Simulation summary

NH3-assisted hydrolysis of the Ge–Ge bond in the germanium cluster model Ge(OH)3-GeH3 in aqueous solution, 3 added explicit waters, c(etchant) = 1 mol/L, along the associative path | PBE0-D3(BJ)/SMD//B3LYP-D4 (remark: this method missed its lab check; the change with temperature is unreliable; ωB97M-V's barriers for Ge and SiGe are far above those from measured etch rates) | log10(k_Eyring/s⁻¹) per bond at 80 °C with 1 mol/L etchant -4.0
clean germanium (001) surface with a 2×1 reconstruction, reaction SnCl2(g) → SnCl2* (addition to dangling bonds; the Sn atom bridges the two sites) at the two atoms of one dimer (bare Ge and bare Ge), 2.56 nm² simulation cell | r2SCAN+rVV10 (remark: this method missed its lab check on barriers; no saddle was found; the barrier from the intact adsorbed state is unknown) | Ea from the start of the path 0.00 eV
wurtzite beryllium oxide, F incorporated on the O sublattice, spin state with total moment 0 μB for defect charge +1 and 1 μB for defect charge 0 | DD-r2SCAN (remark: one charge is never the lowest (negative U)) | configuration-coordinate difference ΔQ between the q = +1 and q = 0 equilibrium geometries 2.78 amu^½ Å | ΔR_max between charge states +1 and 0 0.53 angstrom
w-aluminum nitride, complex of Ge incorporated on the Al sublattice and a native N interstitial, charge -1, spin 1/2, about Cs symmetry, nucleus: N with 4 Al at 1.87 to 1.90 Å, 3.24 Å from the atom with the most spin | r2SCAN on HSE06 geometries (remark: this charge is never the stable one) | ¹⁴N quadrupole coupling constant e²qQ/h -0.17 MHz | N↑ − N↓ in the atom's Voronoi cell 0.029 electrons
gas-phase dissociation AsMe2(OSiMe3)⁻ (in loosely held pieces) → AsMe(OSiMe3)⁻ + CH3 | ωB97M-V//ωB97X-D3(BJ) (remark: not checked against measurements; the ion is at best metastable) | reaction energy for dissociation at 0 K 1.52 eV
SiH3SiHSiH3 on Si-terminated C54 TiSi2(111) with preadsorbed CH3CH(CH3)O (4.4 nm⁻²), periodic surface cell of 1.36 square nanometres | rev-vdW-DF2 (remark: the surface itself rearranges; an adsorbed state may be short-lived; the layer has a lower arrangement that the search missed; the search may have missed a lower arrangement of the layer) | closest Si(ads)–Ti(surf) contact 2.62 angstrom | closest H(ads)–Ti(surf) contact 1.82 angstrom | minimum Si-Si bond length between adsorbate and surface 2.53 angstrom | length of the longest Si-H bond within the adsorbed species 1.77 angstrom | max. Si-Si bond length (adsorbate) 2.43 angstrom
amorphous In-Ga-Zn oxide (In:Ga:Zn = 5:1:6), O atom (neighbours In at 2.05 Å (which has 3 O), In at 2.10 Å (6 O), In at 2.19 Å (6 O); 3.58 Å from the defect) at an O vacancy with one H 2.7 Å away (charge 0; as H on metal; the missing O was bonded to 2 In and 2 Zn; the metals nearest to the vacant site are In at 2.0 Å, Zn at 2.0 Å, In at 2.2 Å, Zn at 2.7 Å and Ga at 3.6 Å) | r2SCAN (remark: a learned potential made the glass; this form is never the stable one in HSE06) | l = 0 component of the spin population in the atom's PAW augmentation sphere 0.004 electrons | p component of the local spin magnetization in the PAW sphere 0.067 electrons
a-In–Ga–Zn–O with cation ratio In:Ga:Zn = 1:4:1, no defects | HSE06 on r2SCAN geometries (remark: such values missed their lab check, which had only other elements; a learned potential made the glass) | average magnitude of the ¹¹⁵In quadrupole coupling constant C_Q (mean of 8 melt-quenched structures) 210 MHz | ¹¹⁵In NMR quadrupolar coupling C_Q (mean absolute value, minimum over 8 melt-quench models) 176 MHz | average absolute indium-115 quadrupole coupling constant C_Q (largest of 8 quenched samples) 238 MHz | 1σ quench-to-quench scatter of the mean absolute C_Q of ¹¹⁵In (8 quenched samples) 22 MHz